First-principles data

NdSmCl3 in C2/m
functional: r2SCAN+rVV10
nearest-neighbour bond length d(Nd–Cl): 2.79 Å
nearest-neighbour bond length d(Sm–Cl): 2.80 Å

Sr2Sb in I4/mmm
functional: r2SCAN+rVV10
ρλ along the worst axis: 457 ×10⁻¹⁶ Ω m²

Li2Ba2BiP in P-6m2
functional: r2SCAN+rVV10
energy separation between the two highest valence bands: 0.00 eV

HfP2S6 in R3
functional: r2SCAN+rVV10
m*_DOS (electrons): 5.1 m_0
electron effective density of states (Nc) at room temperature: 2.9e+20 per cm³
energy separation between the two lowest conduction bands: 0.37 eV
hole eff. mass: 1.7 m_0
valence band DOS mass: 5.8 m_0
effective density of states at the valence band edge at room temperature: 3.5e+20 per cm³